First-principles data

1. antipolar o-ZrO₂ (Pbca) containing 3.12% La and 3.12% Y on a cation basis plus compensating V_O on 1.56% of the O sublattice, zero stress, one Zr₃₀LaYO₆₃ special quasirandom structure (SQS): r2SCAN+rVV10 (remark: not checked against measurements) theoretical E_gap (counting any defect levels) 3.99 eV
2. amorphous InGaZnO4 of low density (5.53 g/cm³), O atom (bonded to 3 In and 1 Zn; 2.91 Å from the defect) at an O vacancy holding one H (charge -1; as H on metal; the missing O was bonded to 3 In and 1 Ga; nearest metals Zn at 1.4 Å, In at 1.8 Å, In at 2.3 Å, Ga at 3.0 Å and Ga at 3.5 Å): r2SCAN (remark: such values missed their lab check; a learned potential made the glass; metals trap two of the electrons, and in HSE06 such forms are almost never as stable as charge +1; includes a lasting rearrangement of the glass) ¹⁷O quadrupole coupling C_Q (eQV_zz/h) 3.55 MHz, EFG asymmetry parameter η 0.24
3. W(110) (A2, bcc) with a thin melt-quenched WO₃ cap, layer coverage 42 nm⁻², mean over 2 configurations, surface supercell area 114 Å²: r2SCAN (remark: not checked against measurements; a learned potential made the layer) share of surface-reflected electrons that conserve k∥ 0.35, proportion of electrons scattered into another band on reflection 0.36
4. GaN (P63mc), As on N's site at the extrinsic stacking fault on (0001), charge 0: r2SCAN (remark: not checked against measurements) ΔE_seg (site adjacent to the fault plane, nearest position, negative = segregation favored) -0.091 eV, minimum segregation energy among sites near the fault, negative if attractive -0.104 eV, change in fault energy per 1% of sites, estimated for a dilute random solid solution -3.9 mJ/m²
5. CH₃O adlayer on the Al-terminated γ-TiAl(110) surface, A = 1.37 nm²: optB88-vdW//rev-vdW-DF2 (remark: not checked against measurements; at best metastable in rev-vdW-DF2; may be far too high, as forms that rebuild the surface were set aside) adsorbate formation energy, averaged over all adsorbates at 17.5/nm², with respect to CH₄(g), H₂O(g) and H₂(g) 1.33 eV
6. FeB-type TiSi (Pnma), (111) top surface, current in that plane and perpendicular to [01-1], single crystal with fully diffuse surfaces: r2SCAN + a Boltzmann size-effect model (remark: not checked against measurements; its bulk resistivity comes from a calculation that missed its lab check) ρ(295 K) of a square wire, w = h = 5 nm 83.1 μΩ cm, ρ(295 K) of a square wire, w = h = 10 nm 51.7 μΩ cm, ρ(295 K) of a square wire, w = h = 20 nm 35.8 μΩ cm
7. W adatom on W(110), 3% biaxial compression: PBEsol (remark: not checked against measurements) lowest-barrier direction's hop activation energy 0.924 eV
8. silicon dangling bond (three carbon neighbors) with added fluorine near the interface between SiO₂ and the (112̄0) face of 4H-SiC, 0.8 Å into the 4H-SiC from interface 1: HSE06 (remark: one site in one model) net spin polarization N↑ − N↓ in charge state +1 1 Bohr magnetons, d_min of the F atom (bond to Si, q = +1) 1.582 Å, q_IAO(F), charge state +1 -0.51 e, largest Hirshfeld-projected spin on any one atom, an C atom, charge state +1 0.53 Bohr magnetons
9. CH₂NH* → CHNH* + H* on the Al-terminated RuAl(100) surface: RPBE//rev-vdW-DF2 E_a from the adsorbed reactant 0.60 eV, transition-state level on the energy profile, with the gas-phase reactant as zero -0.58 eV
10. [B(OH₂)]⁺ → [H₂O]⁺ + B (gas phase): ωB97M-V//ωB97X-D3(BJ) (remark: not checked against measurements) dissociation energy at 0 K 6.60 eV
11. free-standing ZrO₂ slab (parent phase: non-polar orthorhombic Pbcn, orientation: (100), cation layers: 2), indices based on a 5.0 × 5.6 × 5.2 Å unit cell, bare surfaces: one-shot HSE06 on r2SCAN+rVV10 orbitals and geometries (remark: not checked against measurements) energy of the parent bulk crystal relative to the bulk monoclinic (P21/c) phase 108.6 meV per cation
12. the Σ9 (114)[1-10] symmetric tilt grain boundary in fcc Rh: PBEsol + Landauer transport (remark: the same calculation in r2SCAN missed its lab check) RA product 0.418 fΩ m², mean reflection coefficient for electrons 49.6 %, Landauer G/A 1.187 ×10¹⁵ S/m²
13. Mo(CO)₆ adsorbed on H-terminated Si(111), with one H on each top Si atom, molecular adsorption, coverage 0.87 nm⁻²: r2SCAN+rVV10 (remark: not checked against measurements) E_ad (negative values indicate attraction to the surface) -0.28 eV
14. H⁻ + CHCHCN channel in DEA to gaseous CH₂=CHCN, parent molecule: acrylonitrile: PBE0-D3(BJ)//ωB97X-D3(BJ) (remark: not checked against measurements) 0 K thermochemical threshold energy 4.10 eV
15. amorphous Si3N4 with 4.3 NH2 and 4.3 NH per nm², reaction WF6 → WF5* + F* (opening one of the surface's Si-N bonds), 1.16 nm² cell: r2SCAN+rVV10 (remark: its edge-sharing tetrahedra may be unusually reactive; one patch of a glass that a learned potential made; the slab has a lower form) product-state length of the newly formed W–N bond 1.89 Å, product-state length of the newly formed F–Si bond 1.60 Å
16. the gas-phase dissociative ionization e⁻ + ZrMeCl → ZrCl⁺ + CH3 + 2 e⁻: B2GP-PLYP-D3(BJ)//ωB97X-D3(BJ) (remark: not checked against measurements; a ground state's spin is unsure) 0 K thermochemical threshold energy 9.59 eV
17. free-standing α-PbO₂-type (Pbcn) TiO₂(110) slab with 2 cation layers, indices based on a 4.5 × 5.5 × 4.9 Å unit cell, bare surfaces: LDA on r2SCAN+rVV10 geometries (remark: not checked against measurements; these methods wrongly put other TiO2 phases below rutile) energy difference ΔE relative to the bulk tetragonal rutile (P42/mnm) phase 536.7 meV per cation, E_bulk(parent crystal) − E_bulk(rutile, P42/mnm) -28.2 meV per cation
18. gaseous GaF: PBE0-D3(BJ) Ga-F internuclear separation (center-ligand) 1.783 Å, partial charge on the central Ga from IAO population analysis 0.59 e, Bader charge of the central Ga atom 0.77 e
19. gaseous Hf(OtBu)4⁺, doublet, cation of: tetrakis(tert-butoxo)hafnium: ωB97X-D3(BJ) E_ZPE 13.703 eV
20. gaseous Ir(OAc)⁺, doublet, cation of: (acetato)iridium: ωB97X-D3(BJ) Hirshfeld charge on Ir 0.77 e, Hirshfeld charge on the acetato ligand 0.23 e, Ir Hirshfeld spin population 1.00, Hirshfeld spin population on the acetato ligand 0.00
21. EtCp adlayer on Al/Ir-terminated IrAl(110), A = 1.79 nm²: optB88-vdW//rev-vdW-DF2 (remark: not checked against measurements) E_form per adsorbate (mean, 0.6 nm⁻², reference states CH₄(g), H₂(g)) 5.73 eV, E_form per adsorbate (mean, 1.1 nm⁻², reference states CH₄(g), H₂(g)) 5.79 eV, E_form per adsorbate (mean, 1.7 nm⁻², reference states CH₄(g), H₂(g)) 5.79 eV, E_form per adsorbate (mean, 2.2 nm⁻², reference states CH₄(g), H₂(g)) 5.81 eV, E_form per adsorbate (mean, 2.8 nm⁻², reference states CH₄(g), H₂(g)) 6.03 eV, E_form per adsorbate (mean, 3.9 nm⁻², reference states CH₄(g), H₂(g)) 6.25 eV
22. SiH₂Cl₂ + SiHCl₃ → SiHCl₂SiCl₃ + H₂ (silylation, gas phase): transition-state theory with Eckart tunneling on PBE0-D3(BJ)//ωB97X-D3(BJ) (remark: not checked against measurements) log₁₀ of the rate coefficient in cm³ molecule⁻¹ s⁻¹ at 100 °C in the high-pressure limit -48.5, log₁₀ of the rate coefficient in cm³ molecule⁻¹ s⁻¹ at 200 °C in the high-pressure limit -41.3, log₁₀ of the rate coefficient in cm³ molecule⁻¹ s⁻¹ at 300 °C in the high-pressure limit -36.6, log₁₀ of the rate coefficient in cm³ molecule⁻¹ s⁻¹ at 400 °C in the high-pressure limit -33.2
23. clean Ni(111) surface after uptake of 14.4 S atoms/nm², removal of one surface atom as Ni(g), cell area 0.62 nm²: rev-vdW-DF2//r2SCAN+rVV10 (remark: not checked against measurements; a rebuilt layer, which a real surface needn't reach; an upper bound; its electronic state is in doubt) energy cost of removal at the easiest site found, with any ligands abstracted from the surface 4.90 eV
24. Pca2₁ Hf₀.₅Zr₀.₅O₂ with 6.25% Y on cation sites, compensated by vacancies on 1.56% of O sites, (111) film, -2% biaxial strain, Hf₁₅Zr₁₅Y₂O₆₃ SQS cell, single domain, axis 1 = long axis, axis 3 ∥ P (fluorite reference): PBEsol (remark: not checked against measurements) piezoelectric modulus e33 -1.70 C/m2, piezoelectric modulus e31 -0.77 C/m2, piezoelectric modulus e32 -1.58 C/m2, piezoelectric modulus e15 -0.08 C/m2, piezoelectric modulus e24 0.78 C/m2